Ba2TiSnO6 (Amm2), neutral Sn interstitial, 30-atom cell | HSE06 | theoretical largest gap near EF: 2.316 eV | theoretical E_LUMO − E_HOMO: 2.316 eV
tetragonal CdHg2ZnTe4 (P-42m), Mg-for-Zn substitution (MgZn), substitution level 1/4 | HISS | theoretical largest gap near EF: 1.255 eV | theoretical E_LUMO − E_HOMO: 1.255 eV
Cd4HgS2Se3 (Cm) | PBEsol0 | theoretical largest gap near EF: 1.549 eV | theoretical E_LUMO − E_HOMO: 1.549 eV
rhombohedral Sb2Se2Te (R3m), Bi-for-Sb substitution (BiSb) (next to 6 Se), substitution level 1/14 | GW (G₀W₀@r2SCAN) | theoretical largest gap near EF: 0.595 eV | theoretical E_LUMO − E_HOMO: 0.595 eV